NaNiF3 (space group Cmcm), element: Na by r²SCAN → average binding energy of the Na atoms 5.32 eV per atom, average voltage for complete sodium deintercalation 5.32 V, (V_filled − V_empty)/V_empty for Na insertion 14.9 %, E_hull of the fully Na-depleted phase (that phase excluded from the hull) 80 meV per atom, gravimetric energy density as a cathode for Na-ion batteries 1028 Wh/kg
maricite sodium nickel phosphate (space group Pnma, no. 62), element: Na by r²SCAN → average binding energy of the Na atoms 4.08 eV per atom, average voltage for complete sodium deintercalation 4.08 V, (V_filled − V_empty)/V_empty for Na insertion 21.4 %, E_hull of the fully Na-depleted phase (that phase excluded from the hull) 54 meV per atom, gravimetric energy density as a cathode for Na-ion batteries 619 Wh/kg
Na3Ni2(SO4)2F3 (space group Fmm2, no. 42), element: Na by r²SCAN → average binding energy of the Na atoms 5.14 eV per atom, average voltage for complete sodium deintercalation 5.14 V, (V_filled − V_empty)/V_empty for Na insertion 10.3 %, E_hull of the fully Na-depleted phase (that phase excluded from the hull) 170 meV per atom, gravimetric energy density as a cathode for Na-ion batteries 949 Wh/kg
Na5Mn24O48 (space group P4/m), element: Na by r2SCAN+U → average binding energy of the Na atoms 3.17 eV per atom, average voltage for complete sodium deintercalation 3.17 V, (V_filled − V_empty)/V_empty for Na insertion 2.3 %, E_hull of the fully Na-depleted phase (that phase excluded from the hull) 8 meV per atom, maximum strain on full Na extraction 1.8 %
Na2Mn2As2O7(AsO4) (space group C2, no. 5), element: Na by PBE+U → average binding energy of the Na atoms 4.18 eV per atom, average voltage for complete sodium deintercalation 4.18 V, (V_filled − V_empty)/V_empty for Na insertion 8.7 %
NaMn3O6 (space group Cmmm, no. 65), element: Na by r²SCAN → average binding energy of the Na atoms 4.67 eV per atom, average voltage for complete sodium deintercalation 4.67 V, (V_filled − V_empty)/V_empty for Na insertion 4.9 %, E_hull of the fully Na-depleted phase (that phase excluded from the hull) 373 meV per atom, average voltage for full Na extraction 4.67 V
NaV2O4 (space group Ama2), element: Na by r2SCAN+U → average binding energy of the Na atoms 3.10 eV per atom, average voltage for complete sodium deintercalation 3.10 V, (V_filled − V_empty)/V_empty for Na insertion 7.4 %, E_hull of the fully Na-depleted phase (that phase excluded from the hull) 154 meV per atom, maximum strain on full Na extraction 6.0 %